{"formula": "HfZr", "sg": "P-6m2", "case": "-4.5% biaxial strain in the (0001) plane", "xc": "WC", "density of states within about 0.2 eV of the Fermi level [states/eV per atom]": 1.050, "mean Fermi velocity [10⁵ m/s]": 3.083}
{"formula": "Zr2TaNb2N5", "sg": "R3m", "case": "-0.75% biaxial strain in the (0001) plane", "xc": "PBEsol", "density of states within about 0.2 eV of the Fermi level [states/eV per atom]": 0.409, "energy relative to the unstrained cell [meV/atom]": 1.836, "mean in-plane stress, positive in tension [GPa]": -3.168}
{"formula": "Co2InSb", "sg": "C2/m", "case": "-4.5% biaxial strain in the (100) plane", "xc": "PBEsol", "density of states within about 0.2 eV of the Fermi level [states/eV per atom]": 1.089, "energy relative to the unstrained cell [meV/atom]": 51.65, "mean in-plane stress, positive in tension [GPa]": -10.26}
{"formula": "ThCr2Si2-type BaNi2As2", "case": "+1.5% uniaxial strain along [001]", "xc": "PBEsol", "density of states within about 0.2 eV of the Fermi level [states/eV per atom]": 0.788, "energy relative to the unstrained cell [meV/atom]": 0.506, "uniaxial stress, positive in tension [GPa]": 0.490}